Computed values

With HSE06 hybrid DFT, we obtain for the Ge–C complex (Ge_{C}–C_{i}) in cubic diamond (carbon) (charge +1, spin 1/2, about C1 symmetry, nucleus: C with 3 C at 1.39 to 1.50 Å and 1 Ge at 1.82 Å, 2.13 Å from the atom with the most spin) a ¹³C Fermi contact term a of 82.0 MHz, a dipolar part of the ¹³C hyperfine interaction, (A∥ − A_iso)/2 of 9.85 MHz, a ∫(ρ↑ − ρ↓) dV over the atom's Voronoi cell of 0.078 electrons, a site-projected net spin of s character (PAW sphere) of 0.012 electrons and a p contribution to the site's PAW-sphere spin magnetisation of 0.047 electrons.
With DFT (PBEsol), we obtain for the band of the bend of OH bonded to three La (the higher in wavenumber of 2 such; one mode per cell) at the reacting site before the step O-H* + SiMe3(NMe2) → O-SiMe3* + HNMe2 on hydroxylated h-La2O3(0001) (10.0 OH nm⁻²) (1.2 nm² supercell) (remark: not checked against measurements; one of several forms of this termination; rough, from few k-points) an infrared intensity per cell, sum of the two in-plane polarizations of 33 km/mol.
With HSE06 hybrid DFT, we obtain for Cl incorporated on the O sublattice (ClO) in cubic yttrium sesquioxide (charge 0, spin 1/2, about C1 symmetry, nucleus: Y with 6 O at 2.23 to 2.37 Å, 3.54 Å from the atom with the most spin) (remark: hardly checked against measurements for such a metal; the orbital term is left out, and may be large; the isotropic part lacks core polarization) a smallest-magnitude principal value of the ⁸⁹Y hyperfine tensor of -21.5 MHz, a ⁸⁹Y HFC principal value (middle in magnitude) of -22.7 MHz and a ⁸⁹Y hyperfine A-tensor eigenvalue of largest magnitude of -31.6 MHz.
Calculations on Ir incorporated on the C sublattice (IrC) in ZrC (zirconium(IV) carbide) (Fm-3m) with optB86b-vdW on r²SCAN geometries (remark: not checked against measurements) yield an Ir impurity formation energy, referenced to bulk Ir and diamond of 4.97 eV.
With r2SCAN meta-GGA, we obtain for ordered Sn-for-Ge substitution (1 per 16 Ge sites) in Ge (germanium) (Fd-3m) (neutral Ge15Sn supercell, space group F-43m, (111)[11-2] shear, all other stress components relaxed) a true shear stress at a shear strain of 21% of 5.50 GPa, a true shear stress at a shear strain of 24.5% of 5.59 GPa, a true shear stress at a shear strain of 28% of 5.64 GPa, a true shear stress at a shear strain of 31.5% of 5.64 GPa, a true shear stress at a shear strain of 35% of 5.57 GPa and a true shear stress at a shear strain of 38.5% of 5.35 GPa.
Calculations on the etch step *InCl + HCl(g) → *InCl-Cl + H (on 1 P), where Cl is shared with In (HCl splitting its H-Cl bond; once the site has reacted with 1 HCl) on pristine InP(110) surface (surface unit cell of 1.47 nm²) with r²SCAN+rVV10 (remark: the saddle covers only a later part of the step) yield an indium-chlorine distance in the transition-state geometry, for the bond that forms of 2.75 Å, a r(Cl-H) at the TS, bond broken of 3.11 Å and a lower bound on the barrier's imaginary frequency along the reaction coordinate at the transition state of 31 cm^-1.
With r2SCAN meta-GGA, we obtain for an O atom (bonded to 4 In; 3.39 Å from the defect) at an O vacancy (charge +2; the missing O was bonded to 3 In and 1 Zn; nearest metals In at 2.0 Å, Zn at 2.4 Å, In at 2.5 Å, In at 2.6 Å and Zn at 3.2 Å) in amorphous oxide of In and Zn in the atomic ratio 2:1 (remark: not checked against measurements; a learned potential made the glass; without the cell's charged background, about 0.2 eV higher per unit of positive charge; with the core hole its sign may differ) an initial-state oxygen 1s core-electron binding energy minus its mean value in the film without defects of -0.01 eV and an initial-state O 1s core-level shift (CLS) from the same atom's binding energy in the pristine structure of -0.37 eV.
Calculations on Li in an interstitial position (Li_{i}) in Al7BN8 (Cm) (ordered alloy, chemical potentials referenced to the elemental phases) with r²SCAN with HSE06 band edges (remark: a lower state may be missing; not checked against measurements) yield a defect formation energy E^f for a mid-gap Fermi level of 0.59 eV and an equilibrium charge state for a mid-gap Fermi level of 1 e.
Calculations on an ordered monolayer of the carboxylic acid C11H5F17O2 (R-COOH → RCOO* + ½ H2, R = 1H,1H,2H,2H-perfluorodecyl) on bare Ti(0001) surface (molecular coverage 2.69 nm⁻², 1 per periodic cell) with rev-vdW-DF2 (remark: this kind of calculation missed its lab check; r2SCAN+rVV10's magnetism here may be an artefact; a carboxylate has bent over, and binds through its carbon too; without spin, though the layer may be magnetic) yield a d_SAM (top uncoated-surface atom to top adsorbate atom, excl. H) of 11.4 Å.
With optB86b-vdW on r²SCAN geometries, we obtain for K incorporated on the Ru sublattice (KRu) in RuAl (ruthenium monoaluminide) (Pm-3m) (element-rich limits at μi = μi(pure element) or where a vacancy formation energy reaches zero, other compounds neglected) (remark: not checked against measurements; may not be converged with the cell's size) a dissolution energy of K from bulk K (Ru-rich) of 5.19 eV and a dissolution energy of K from bulk K (Al-rich) of 3.93 eV.
With r²SCAN-D4/SMD//B3LYP-D4, we obtain for the wet-etch step in which aqueous HF2⁻ breaks the SiH2-Si bond on a Si(100)-like edge of the H-capped Si10 cage (3 extra explicit H2O, [etchant] = 1 M, associative pathway) (remark: this method missed its lab check; rough, as its top isn't a saddle; B3LYP-D4 and ωB97M-V disagree, so the saddle may be misplaced) a decadic logarithm of the Eyring–Polanyi rate per bond in s⁻¹ at 25 °C with etchant at 1 mol dm⁻³ of -3.7.
With RPBE, we obtain for migration of C atoms through the bulk copper lattice (remark: the same calculation in r2SCAN missed its lab check) a relative energy of substitutional C, referenced to the most stable C state there of 0.93 eV and an energy of interstitial C above the most favourable C configuration there of 0.00 eV.
With binary-encounter-Bethe (BEB) theory on G0W0 levels//ωB97X-D3(BJ), we obtain for gaseous Sc(NMe2)3 (name: tris(dimethylamido)scandium) (remark: not checked against measurements) a total ionisation cross section σ_ion for 50 eV electrons of 29.6 Å², a total ionisation cross section σ_ion for 70 eV electrons of 31.1 Å², a total ionisation cross section σ_ion for 100 eV electrons of 30.1 Å², a total ionisation cross section σ_ion for 200 eV electrons of 23.8 Å², a total ionisation cross section σ_ion for 500 eV electrons of 13.9 Å² and a total ionisation cross section σ_ion for 1000 eV electrons of 8.41 Å².
Calculations on Ga incorporated on the Ti sublattice (GaTi) in Ti2N (dititanium nitride) (P42/mnm) (element-rich limits at μi = μi(pure element) or where a vacancy formation energy reaches zero, other compounds neglected) with r2SCAN meta-GGA (remark: not checked against measurements) yield a dissolution energy of Ga from bulk Ga (Ti-rich) of 3.23 eV and a dissolution energy of Ga from bulk Ga (N-rich) of 1.02 eV.
With HSE06 (partly with r²SCAN force constants) + T-matrix, we obtain for Hf incorporated on the Al sublattice (HfAl) in sapphire (aluminum(III) oxide) (defect charge of +1) (remark: not checked against measurements; the defect's scattering is probably a little low; a charged defect's resonance can depend on the cell's size) a lowest frequency of resonant phonon scattering, identified from phase shifts, sharp or broad of 3.6 THz.
With HISS, we obtain for a vacancy on the Zr sublattice (VZr) in zircon-type ZrSiO4 (overall spin moment 0 μB when the defect charge is -2, 1 μB when it is -3) (remark: a lower electronic state was found; one charge is never the lowest (negative U); one vibration describes it poorly; such values missed their lab check) a Huang–Rhys factor in charge state -2, starting from the geometry of charge state -3 of 34, an energy of the effective phonon mode at charge -2, 1D configuration coordinate for the -2/-3 transition of 108 meV, a Huang–Rhys factor in charge state -3, starting from the geometry of charge state -2 of 140 and an energy of the effective phonon mode at charge -3, 1D configuration coordinate for the -2/-3 transition of 35 meV.
Calculations on an O atom (bonded to 1 Ga and 2 Zn; to 1 In, 1 Ga and 2 Zn without the defect; 3.46 Å from the defect) at an O vacancy (charge +2; the missing O was bonded to 1 In, 1 Ga and 2 Zn; nearest metals Zn at 2.1 Å, Zn at 2.3 Å, Ga at 2.3 Å, In at 2.6 Å and Ga at 2.9 Å) in a-InGaZnO (In:Ga:Zn = 1:1:4) with r2SCAN meta-GGA (remark: such values missed their lab check; a learned potential made the glass) yield a ¹⁷O quadrupolar coupling constant C_Q of 2.20 MHz and an electric field gradient asymmetry parameter of 0.72.
Calculations on an Al atom (bonded to 1 H at 1.66 Å and 5 O at 1.80 to 2.01 Å; bonded to the added H; 3.6 Å into the amorphous Al2O3 from the interface at the N face (000-1) of GaN) at interstitial H (charge -1; 3.2 Å into the amorphous Al2O3 from the interface at the N face (000-1) of GaN) in a stack of Al2O3 layer on the (0001) surface of GaN with r²SCAN ΔSCF on HSE06 geometries (remark: atoms' shifts narrowly missed their lab check; one small model of the interface; the glass has partly ordered; includes a wider rearrangement of the stack; the frozen core made Al's shifts 12% off in test molecules) yield an Al 2p core-level shift with respect to the mean binding energy in the interior of a-Al2O3 without the defect of -1.12 eV.
With r²SCAN on HSE06 geometries, we obtain for the Ca–vacancy complex (CaZr–VO) in m-zirconium(IV) oxide (charge -1, spin 1/2, on the O site with 3 Zr at a mean 2.09 Å, about C1 symmetry, nucleus: Zr with 6 O at 2.05 to 2.27 Å, 3.48 Å from the atom with the most spin) a ∫(ρ↑ − ρ↓) dV over the atom's Voronoi cell of 0.244 electrons.
With r²SCAN on r²SCAN+rVV10 geometries, we obtain for the reaction Si-O + H2 → Si-H + H-O of one molecule with one Si-O bond in x = 1.5 composition of a-SiOₓ modeled by Si44O66 (for a representative 1.63 Å Si–O bond, attacked Si coordinated by 3 O and 1 Si, leaving O by 2 Si, Si–O–Si angle 146°) (remark: not checked against measurements; the glass is a bond-switching model) a pre-reactive complex energy relative to the separated reactants (free molecule and empty glass) of 0.00 eV.
Calculations on the F–In complex (FN–InGa) in wurtzite gallium mononitride (defect charge of 0) with r2SCAN meta-GGA (remark: such values missed their lab check) yield an initial-state N 1s BE shift vs. pristine bulk (one atom, 3.0 Å from defect center) of -0.17 eV, an initial-state N 1s BE shift vs. pristine bulk (one atom, 3.1 Å from defect center) of 0.31 eV, an initial-state ΔEB(N 1s) w.r.t. perfect crystal (avg. of 2 atoms at r = 3.2 Å from defect center, lower-valued of 2 site types at this r) of -0.45 eV, a nitrogen 1s initial-state chemical shift in binding energy, referenced to the perfect lattice and averaged over the 2 atoms in the higher-valued of 2 distinct sets lying 3.2 Å from the centre of the defect of 0.29 eV, an initial-state N 1s BE shift vs. pristine bulk (one atom, 3.3 Å from defect center) of 0.09 eV and an initial-state N 1s core-level binding-energy shift relative to the perfect crystal, averaged over 2 atoms 3.4 Å from the defect center of -0.01 eV.
Calculations on the conversion of adsorbed MoO2Br2 and adsorbed SiCl3 into adsorbed MoO2Br and adsorbed SiBrCl3 on Si-terminated Mo5Si3(110) with harmonic transition-state theory on RPBE//rev-vdW-DF2 (remark: only an estimate, as no saddle converged) yield a common logarithm of the rate constant of the forward reaction in s⁻¹ per site, at 200 °C and unit coverages of -4.0, a common logarithm of the rate constant of the forward reaction in s⁻¹ per site, at 300 °C and unit coverages of -0.9, a common logarithm of the rate constant of the forward reaction in s⁻¹ per site, at 400 °C and unit coverages of 1.3 and a log₁₀(k_−1/s⁻¹), reverse step, per site with θ = 1 for each reacting adsorbate, T = 300 °C of 0.5.
Calculations on H in an interstitial position (H_{i}) in cubic scandium sesquioxide (overall spin moment 0 μB when the defect charge is +1, 1 μB when it is 0) with HISS (remark: one charge is never the lowest (negative U); this method missed its lab check) yield a trap level Et − Ev (+1/0) of 6.08 eV and a donor ionization energy (+1/0) of 0.57 eV.
With HSE06 on r²SCAN geometries, we obtain for an O atom (bonded to 1 In and 2 Ga; 3.59 Å from the defect) at an O vacancy holding one H (charge -1; as H on metal; the missing O was bonded to 1 In and 2 Ga; nearest metals Ga at 1.8 Å, Ga at 2.0 Å, In at 2.5 Å, Zn at 3.3 Å and Ga at 3.4 Å) in a-InGaZnO (In:Ga:Zn = 1:4:1) (remark: such values missed their lab check; a learned potential made the glass; it may ionize in a larger cell; metals trap two of the electrons, and in HSE06 such forms are almost never as stable as charge +1) a ¹⁷O quadrupolar coupling constant C_Q of 5.49 MHz.
With DD-RSH-CAM, we obtain for Re incorporated on the Al sublattice (ReAl) in gallium aluminum arsenide (Ga7AlAs8) (F-43m) (ordered phase of the alloy) a ZPL energy for electron capture by the +1 charge state of 1.38 eV, a structural relaxation energy after a defect of charge +1 captures an electron of 0.07 eV, a photoluminescence peak energy for radiative recombination of a conduction-band electron with the defect in charge state +1 of 1.31 eV and an emission bandwidth at 300 K for electron capture by a center of charge +1 of 0.14 eV.
Calculations on an F atom (bonded to C; F-C 1.31 Å; one of 2 alike) of intact adsorbed hexafluoroacetylacetone (enol) on fluorinated monoclinic HfO2(001), with 7.6 bridging F per nm² (coverage 0.95 per nm²) with r²SCAN ΔSCF on r²SCAN+rVV10 geometries (remark: not checked against measurements; one of several forms of this termination; the surface is metastable, as it has a lower form; at best metastable, as a reacted form is lower) yield a F 1s chemical shift relative to F bonded to C in gas-phase Hhfac, mean over 3 alike atoms of -0.25 eV, an initial-state part of the F 1s shift (relative to F bonded to C in gaseous Hhfac, a mean over 3 such atoms) of 0.72 eV and a final-state (screening) part of the F 1s shift (relative to F bonded to C in gaseous Hhfac, a mean over 3 such atoms) of -0.97 eV.
Calculations on an ordered monolayer of the thiol C6H6S (R-SH → RS* + ½ H2, R = phenyl) on bare Rh(111) surface with BEEF-vdW on rev-vdW-DF2 geometries (remark: this kind of calculation missed its lab check; at one density or more, a ring has leant over, and binds through its carbons) yield an optimal packing density among 3.22, 4.02 and 4.6 (lowest energy per molecule) of 4.60 molecules/nm².
Calculations on a Ga atom (bonded to 4 O at 1.83 to 1.87 Å) (the lower in coupling of 2 such) in amorphous oxide of In and Ga in the atomic ratio 1:2 (defect-free, melt-quenched sample 6) with r2SCAN meta-GGA (remark: such values missed their lab check; a learned potential made the glass) yield a quadrupole interaction constant C_Q of the ⁷¹Ga nucleus of -13.0 MHz and an electric field gradient asymmetry parameter of 0.67.
With PBEsol on HSE06 geometries, we obtain for a Ge vacancy (charge 0; 7.8 Å into the Si0.5Ge0.5 from the interface; nearest its centre are Si at 2.0 Å, Si at 2.0 Å and Ge at 2.1 Å) in a stack of pseudomorphic Si0.5Ge0.5 on Si(001) (remark: atoms' shifts narrowly missed their lab check; one small model of the interface) an initial-state ΔBE(Si 2p) due to the defect (avg. of 2 atoms, 2.0 Å from defect center) of 0.33 eV, an initial-state ΔBE(Ge 2p) due to the defect (avg. of 2 atoms, 2.1 Å from defect center) of 0.04 eV, an initial-state shift in the 2p binding energy of one silicon atom caused by the defect centered 3.5 Å away of 0.27 eV, an initial-state ΔBE(Si 2p) due to the defect (avg. of 2 atoms, 3.6 Å from defect center) of 0.26 eV, an initial-state shift in the 2p binding energy of one germanium atom caused by the defect centered 3.6 Å away of 0.08 eV and an initial-state ΔBE(Si 2p) due to the defect (avg. of 3 atoms, 3.8 Å from defect center) of -0.07 eV.
With rev-vdW-DF2//r²SCAN+rVV10, we obtain for the etch step F2(g) → F (on a further Si) + F (on the site's own Si), with the surface's Ge-Si and Si-Ge parted (the first reaction of F2 near the Si-Si back bond of (*Ge)(*Si)SiF2; once the site has reacted with 1 F2) on Si0.5Ge0.5(100)-(2×1), with one F on each dimer atom (at a site with one Si that starts bonded to F at 1.59, F at 1.59, Si at 2.34 and Ge at 2.38 Å, 1.22 nm² cell) (remark: not checked against measurements; one random arrangement of the alloy) an E_ads of the reactant (negative if bound) of -0.13 eV and a reaction energy from separated reactants to product of -6.93 eV.
Calculations on Hf-site Zn near the a-HfO2/a-InGaZn4O7 interface (within a-HfO2, 1.0 Å beyond interface 2, first shell of 7 O) with HSE06 hybrid DFT (remark: one site in one model; involves a charge at which the stack's own anions bond to each other; not converged with the cell's size; this method missed its lab check) yield a trap energy ET − EV for the 0/-2 transition, with respect to the a-InGaZn4O7 valence band of 1.84 eV, a depth of the (0/-2) defect level below the conduction band edge of amorphous InGaZn4O7 of 0.63 eV, a trap energy ET − EV for the 0/-2 transition, with respect to the a-HfO2 valence band of 1.83 eV and a depth of the (0/-2) defect level below the conduction band edge of amorphous HfO2 of 3.72 eV.
With HSE06 on r²SCAN geometries, we obtain for the monoclinic β polymorph of Ga2O3 (C2/m) with Ga-site Pb doping (site fraction 4.17%, dopant density 1.6×10²¹/cm³) (periodically repeated neutral dopants, site with 6 O neighbors and point symmetry m, r2SCAN lattice constants of the pristine host, no SOC) (remark: not checked against measurements; another form is close in energy, and other methods may prefer it) a calculated centroid of the majority-spin Pb s-derived in-gap level, measured from the valence band maximum of 2.70 eV, a calculated bottom of the majority-spin lead s level in the gap above the valence band edge of 2.64 eV, a calculated top of the majority-spin Pb s impurity band in the band gap, measured from the valence band maximum of 2.78 eV, an occupancy of the majority-spin Pb s-like gap state of 100 % and a share on Pb of the majority-spin Pb s level in the gap of 41 %.